Computed values

At the DFT (r2SCAN) level, Ag2S2O7 (space group C2/m) shows a field gradient Vzz (Ag) of 4.10 ×10²¹ V/m², a field gradient's asymmetry (Ag) of 0.19, a field gradient Vzz (S) of 9.64 ×10²¹ V/m², a field gradient's asymmetry (S) of 0.02, a quadrupole coupling size (S) of 16.2 MHz and a highest NQR line (S) of 8.09 MHz.
At the r2SCAN+U level, Fe2NbV3(PO4)6 (space group P1) shows a field gradient Vzz (Nb) of 3.05 ×10²¹ V/m², a field gradient's asymmetry (Nb) of 0.55, a quadrupole coupling size (Nb) of 23.6 MHz and a highest NQR line (Nb) of 3.83 MHz.
According to r2SCAN+rVV10, Ca6Sb3P (space group P21/c) has a field gradient Vzz (P) of 1.70 ×10²¹ V/m² and a field gradient's asymmetry (P) of 0.98.
At the DFT (r2SCAN) level, CaRhCu (space group Imma) shows a field gradient Vzz (Cu) of -5.58 ×10²¹ V/m², a field gradient's asymmetry (Cu) of 0.32, a quadrupole coupling size (Cu) of 29.7 MHz and a highest NQR line (Cu) of 15.1 MHz.